First-principles data

r2SCAN meta-GGA run on Ti3ZnO [Cmcm], neutral Ti vacancy (site 1 of 2), 30-atom cell finished: density of states N(E) averaged over approximately EF ± 0.4 eV = 0.672 states/eV per atom
GGA-PBEsol run on intermetallic Sc4AgZn5 [P4/mmm, tetragonal] finished: density of states N(E) averaged over approximately EF ± 0.4 eV = 0.685 states/eV per atom
optB88-vdW run on intermetallic WAl12 [Im-3, cubic] (remark: doubtful) finished: density of states N(E) averaged over approximately EF ± 0.4 eV = 0.323 states/eV per atom
r2SCAN+SOC run on intermetallic Sc2IrCu [Fm-3m, cubic], V_Sc^×, 32-atom cell finished: density of states N(E) averaged over approximately EF ± 0.4 eV = 0.552 states/eV per atom
MVS run on AuAg2 [I4/mmm], Pt substituting for Ag, 1 in 18 (remark: doubtful) finished: density of states N(E) averaged over approximately EF ± 0.4 eV = 0.238 states/eV per atom
rSCAN run on TiNbWAl9 [Cm] finished: density of states N(E) averaged over approximately EF ± 0.4 eV = 0.213 states/eV per atom
HISS run on intermetallic Ag6Ni2RhAu3 [Cmmm, orthorhombic] finished: density of states N(E) averaged over approximately EF ± 0.4 eV = 0.329 states/eV per atom, formation energy referenced to the P4/mmm phases of Ag2NiAu and Ag2RhAu = 38.73 meV/atom
GGA-PBEsol run on SrCaAuSi3 (strontium calcium gold silicide) [Fmmm, orthorhombic], Sr_Ca^×, 24-atom cell finished: density of states N(E) averaged over approximately EF ± 0.4 eV = 0.244 states/eV per atom
OFR2 run on Hf5Te4Se4 [C2/m, monoclinic] finished: density of states N(E) averaged over approximately EF ± 0.4 eV = 0.433 states/eV per atom
DFT-LDA run on 1T-HfTe2 finished: density of states N(E) averaged over approximately EF ± 0.4 eV = 0.301 states/eV per atom
MGGAC run on Ti2TaNbCo12 [P4/mmm] finished: density of states N(E) averaged over approximately EF ± 0.4 eV = 0.774 states/eV per atom
r2SCAN meta-GGA run on intermetallic BaPdGa6 [P4/mmm, tetragonal] finished: density of states N(E) averaged over approximately EF ± 0.4 eV = 0.296 states/eV per atom
vdW-DF2 run on CaYSeS [R3m, rhombohedral], V_Se^×, 28-atom cell finished: density of states N(E) averaged over approximately EF ± 0.4 eV = 0.406 states/eV per atom
GGA-PBEsol run on Pt28BiSi41 (platinum bismuth silicide) [P-6, hexagonal] finished: density of states N(E) averaged over approximately EF ± 0.4 eV = 0.302 states/eV per atom
vdW-DF run on Ba2Ga3Si (barium gallium silicide) [Fmmm, orthorhombic] finished: density of states N(E) averaged over approximately EF ± 0.4 eV = 0.464 states/eV per atom
MS-PBEl run on ZrReSe4 (zirconium rhenium selenide) [C2/m, monoclinic] finished: density of states N(E) averaged over approximately EF ± 0.4 eV = 0.463 states/eV per atom